DFT results

With DFT (LDA), we obtain for Al2B4SbPAs4 in Cm an alloy formation enthalpy from the Imm2 parent compounds AlB2PAs2 and AlB2SbAs2 of 21.62 meV atom⁻¹.
With r²SCAN+D4, we obtain for a (11-20)-oriented surface of ordered Mg0.25Hg0.75Se0.25Te0.75 in R3m (6.8 Å thick film) an ionisation energy of 5.36 eV.
Calculations on rhodium replacing titanium in ilmenite-type magnesium titanium trioxide (1 in every 8 substituted) with DFT-PBEsol yield a substitutional energy of 8.01 eV.
With DFT-r2SCAN, we obtain for aluminum replacing tin (10-fold site) in Pt2Sn3 in P6_3/mmc (doped with 16.7% aluminum) a DOS within ~0.4 eV of EF of 0.279 states/eV per atom.
With HISS, we obtain for a (100)-oriented surface of Pt5Zn2Al in Pbam (13.5 Å thick film) (remark: doubtful: it includes the strain energy of another functional's geometry) a surface energy σ of 2.00 J/m2.
Calculations on a neutral interstitial boron atom in CoAl3 in Cmcm (24-atom cell, Al-rich growth conditions) with vdW-DF-cx (remark: doubtful: it includes the strain energy of another functional's geometry) yield a formation enthalpy of 2.25 eV.
Calculations on Ta2CoIrGe2 in Cmm2 with DFT-r2SCAN yield an average distance from Ir to its 8 nearest neighbors of 2.616 Å.
With DFT-r2SCAN, we obtain for copper replacing zinc in Mg2ZnS2Se in Cmc2_1 (1 in every 8 substituted) a total spin moment per cell of 1 Bohr magnetons and a maximum site-projected spin moment of 0.430 Bohr magnetons.
Calculations on Y3Ag2Al in P4/mmm with DFT-r2SCAN yield a lattice parameter a of 3.599 Å, a length of lattice vector c of 10.99 Å, a crystallographic density Dx of 5.942 g/cm³, a mean nearest-neighbour distance of 3.124 Å and a shortest nearest-neighbor distance of 3.112 Å.
With DFT-HSE06, we obtain for the (010) surface of PbCd3S4 in Cm (4.2 Å film) an electron affinity of 2.87 eV.
With DFT-PBEsol, we obtain for MnFe4PdNi4 in P4mm a lattice parameter a of 2.543 Å and a length of lattice vector c of 17.65 Å.
With r²SCAN+D3(BJ), we obtain for iodine replacing sulfur (site 3 of 5) in Hf3S5Te in P3m1 (1 in every 20 substituted) a substitutional energy of 1.18 eV.